## initially clean asymmetric-dimer Si(100)-p(2×2) with Cl added to a coverage of 6.8 × 10¹⁴ atoms/cm², recoil ejection of SiCl from the surface, outward momentum normal to the surface imparted to the entire SiCl moiety, attached via 3 Si–Si bonds with its Si lying 1.94 Å beneath the topmost atom, 1.18 nm² simulation cell, 0 K
DFT-r2SCAN results
remark: Bader's method divides the host's own bonds unreliably
atoms-in-molecules (AIM) charge on the kicked Si before the impulse: 0.68 e
average QTAIM charge of the Si atoms directly bonded to it before the impulse: 0.28 e